Computed values

Task: estimate the r²SCAN result for HfO₂ (space group Pca2₁, no. 29) (polar orthorhombic, axes b < c < a, uniaxial tension along [010], other stresses relaxed).
Answer: volume change at 15% tensile strain 6.5 %, volume change at 16.2% tensile strain 7.3 % and volume change at 17.5% tensile strain 8.3 %

Task: estimate the rev-vdW-DF2 result for RuCp2 adsorbed on bare Cu(110) (coverage 0.93 per nm², intact) (remark: partly dissociated, with a bond stretched by over 18%).
Answer: minimum Ru-Cu distance between adsorbate Ru and surface Cu 2.60 Å

Q: What does r²SCAN give for an O atom (bonded to 2 In and 2 Zn; 3.38 Å from the defect) at an O vacancy with one H 3.9 Å away (charge -1; as H on metal; the missing O was bonded to 2 In and 1 Zn; the metals nearest to the vacant site are Ga at 1.1 Å, Zn at 1.8 Å, Zn at 2.0 Å, In at 3.3 Å and Zn at 3.4 Å) in amorphous In-Ga-Zn oxide (In:Ga:Zn = 3:1:1) (remark: such values missed their lab check; a learned potential made the glass; it may ionize in a larger cell; metals trap two of the electrons, and in HSE06 such forms are almost never as stable as charge +1)?
A: The ¹⁷O QCC (C_Q) is 2.58 MHz and the η (EFG) is 0.60.

Q: What does r2SCAN+rVV10 give for the band of the antisymmetric Mo-Cl stretch of Cl bonded to Mo (mixed with the motion of the slab's own bonds; 2 modes per cell) at the reacting site after the step Si-H* + MoOCl4 → Si-MoOCl3* + HCl on hydrogen-terminated silicon (100)-(2×1) with one hydrogen atom at each end of every dimer (slab model with a cell area of 1.2 nm²) (remark: the product may have lower forms; less sure, as it couples to atoms that were held)?
A: The ω_harm (lowest mode of the band) is 360 cm^-1 and the ν̃_harm of the band's highest-wavenumber component is 382 cm^-1.

Task: estimate the HSE06 on r2SCAN geometries result for a Ga atom (bonded to 4 O at 1.83 to 1.92 Å) in a-In-Ga-O (cation ratio In:Ga = 3:1) (non-defective cell, melt-quench realization 6) (remark: such values missed their lab check; a learned potential made the glass).
Answer: ⁷¹Ga quadrupole coupling C_Q (eQV_zz/h) 16.1 MHz

Task: estimate the LC-ωPBE-D3(BJ)/SMD//B3LYP-D4 result for H2O cleavage of the Si–O bond of Si(OH)₂–O within the ring Si(OH)₂O(SiH₂O), a strained SiO₂ model cluster, with NH₃ assistance in aqueous solution (3 additional explicit water molecules, 1 M etchant, associative mechanism) (remark: this method missed its lab check; the change with temperature is unreliable).
Answer: log10(k_Eyring/s⁻¹) per bond at 80 °C with 1 mol/L etchant 7.4

Task: estimate the HSE result for an O vacancy complexed with La at the Zr position in zircon (ZrSiO₄) (charge 0, spin 1/2, about Cs symmetry, nucleus: Zr with 7 O at 2.06 to 2.26 Å, 3.17 Å from the atom with the most spin) (remark: this charge is never the stable one; the isotropic part lacks core polarization).
Answer: ⁹¹Zr anisotropic hyperfine coupling constant b (A∥ = a + 2b) -2.76 MHz

Q: What does HSE06 on r2SCAN+rVV10 geometries give for tetragonal (P42/nmc) Hf0.5Zr0.5O2 with Al on 6.25% of the cation sites and W on 3.12% of the cation sites (stress-free, one quasi-random Zr15Hf14Al2WO64 cell) (remark: not checked against measurements; the tetragonal cell is distorted, and is tetragonal only on average)?
A: The calculated VBM–CBM gap (counting any defect levels) is 4.45 eV.